Task: estimate the transition-state theory on ωB97M-V//r2SCAN+rVV10 result for the reaction CoCp(CO)2 → Co(CO)2* + C5H5* (CoCp(CO)2 = dicarbonyl(cyclopentadienyl)cobalt) on amorphous HfO₂ with 6.7 OH/nm² (1.19 nm² cell, gas at 10 Pa) (remark: r2SCAN+rVV10 missed its lab check on sticking probabilities; a lower path may exist; one patch of a glass that a learned potential made; the product can fall back, so it assumes a further step that takes 1 s; the saddle may be that of another motion; with estimated vibrations).
Answer: log10 of the net rate per site in s⁻¹ at 150 °C, ignoring competing reactions -18.9, log10 of the net rate per site in s⁻¹ at 250 °C, ignoring competing reactions -17.9, log10 of the net rate per site in s⁻¹ at 350 °C, ignoring competing reactions -17.3 and log10 of the net rate per site in s⁻¹ at 450 °C, ignoring competing reactions -16.8